According to ωB97X-D3(BJ), the reactant complex of the gas-phase reaction Hf(CH3O)3Cp + B(OH)(OSiH3)2 → Hf(OB(OSiH3)2)(CH3O)3 + CpH (singlet; second reactant: a molecular model of boron's hydroxyl; surface modeled: silica) has an entropy change from the isolated reactants at 298 K and 1 bar of -223.4 J/(mol K), an O···B separation in the additional bonding contact between the reactants of 1.52 Å, a Mayer bond order of the extra oxygen–boron bond connecting the two reactant fragments of 0.73 and a Σq_Hirshfeld (atoms of reactant 1) of 0.24 e.

At the ωB97X-D3(BJ) level, a gas-phase oxidative-addition intermediate (reactants Ni(CO)3 + HI, product NiHI(CO)3) (2S+1 = 1, both reactant-side and product-side bonds present) shows an entropy change from the isolated reactants at 298 K and 1 bar of -129.6 J/(mol K) and a Σq_Hirshfeld (atoms of reactant 1) of 0.00 e.